| compound | system | theory | remark | emission width at 0 K (hole capture at charge +2) [eV] |
|---|---|---|---|---|
| monoclinic hafnia | C-H pair (C_O–H_i), O sublattice position coordinated by 3 Hf atoms, mean separation 2.08 Å, total spin magnetization 0 μB (charge state +3), 1 μB (charge state +2), metastable state of the +2 defect | HISS | it has rearranged away from the named sites; one charge is never the lowest (negative U); the host also self-traps holes; such values missed their lab check | 0.53 |